Calculated properties

[HSE06 at r²SCAN's lattice] β-trisilicon tetranitride (No. 176), complex of hafnium substituting for silicon and phosphorus substituting for silicon, charge state -3, C1 symmetry (remark: further local modes may be missing): mean distance from P to 2 N neighbours (for the defect's P) = 1.832 Å